Simulation summary

Crystal & Space group & Case & Method & Remark & Formation energy [eV] \\
\hline
Y-Zn-Al compound YZn$_2$Al$_2$ & I4/mmm & neutral Y antisite on the Al site (Y$_{Al}$), 25-atom supercell, elemental reference states & PBEsol & - & 2.1 \\
Mo3VSe8 & Pmm2 & neutral Se vacancy (site 2 of 4), 24-atom cell, from the pure elements & HSE06 & doubtful: it includes the strain energy of another functional's geometry & 2.3 \\
hafnium titanium tin sulfide (Hf$_2$TiSnS$_8$) & P3m1 & neutral vacancy on the S sublattice (V$_{S}$) (site 8 of 8), 36-atom supercell, elemental reference states & r2SCAN+D3(BJ) & - & 4.5 \\
USbTe & P4/nmm & neutral Sb antisite on the Te site (Sb$_{Te}$), 24-atom supercell, elemental reference states & HSE06 & doubtful: it includes the strain energy of another functional's geometry & 1.2 \\
Sc-Cu-Al compound ScCu$_9$Al$_2$ & C2/m & neutral interstitial O (O$_{i}$), 36-atom supercell, elemental reference states & r2SCAN & - & -3.0 \\
niobium palladium germanide (NbPdGe) & P$\bar{6}$2m & neutral Pd antisite on the Ge site (Pd$_{Ge}$) (next to 6 Nb and 3 Pd), 27-atom supercell, elemental reference states & HSE06 & doubtful: it includes the strain energy of another functional's geometry & 1.4 \\
MgMnVP$_2$O$_8$F$_2$ & P$\bar{1}$ & neutral vacancy on the O sublattice (v$_{O}$) (site 4 of 4), 30-atom supercell, elemental reference states & PBEsol & - & 4.4 \\
Ir-Cu-Al compound IrCuAl$_6$ & P4/mmm & neutral vacancy on the Al sublattice (V$_{Al}$) (next to 8 Al and 4 Cu), 32-atom supercell, elemental reference states & r2SCAN & - & 0.8 \\
AuAgBiSe3 & P21/m & neutral Ag vacancy, 24-atom cell, from the pure elements & r2SCAN & doubtful: the cells may differ in a second way, such as a distortion that only some of them made, so their differences needn't come from the stated change & 0.5 \\
ordered Mg$_{0.375}$Zn$_{0.625}$S$_{0.625}$Te$_{0.375}$ & P3m1 & neutral interstitial O (O$_{i}$), 48-atom supercell, elemental reference states & r2SCAN & - & -2.0 \\
barium gold tin germanide (Ba$_2$Au$_3$Sn$_4$Ge) & P$\bar{4}$m2 & neutral vacancy on the Au sublattice (V$_{Au}$) (4-fold site), 30-atom supercell, elemental reference states & PBEsol & - & 1.2 \\
Pd-Au-In compound PdAu$_2$In & P4/mmm & neutral vacancy on the Pd sublattice (V$_{Pd}$), 32-atom supercell, elemental reference states & PET-MAD-S 1.6 (machine-learned potential) & - & 0.9 \\
strontium calcium molybdenum nitride (Sr$_2$CaMoN$_4$) & Pmn2$_1$ & neutral vacancy on the Sr sublattice (V$_{Sr}$), 32-atom supercell, elemental reference states & HSE06 & doubtful: it includes the strain energy of another functional's geometry & 6.0 \\
calcium ruthenium iridium silicide (Ca$_2$RuIr$_3$Si$_4$) & P$\bar{4}$m2 & neutral vacancy on the Ru sublattice (V$_{Ru}$), 40-atom supercell, elemental reference states & PBEsol & - & 1.7 \\
tungsten cobalt boride (W$_3$CoB$_3$) & Cmcm & neutral B self-interstitial (B$_{i}$), 42-atom supercell, elemental reference states & HSE06 & doubtful: it includes the strain energy of another functional's geometry & 3.8 \\
tetragonal GeP & I4mm & neutral Ge-on-P antisite, 32-atom cell, Ge-rich & PBEsol & - & 0.5 \\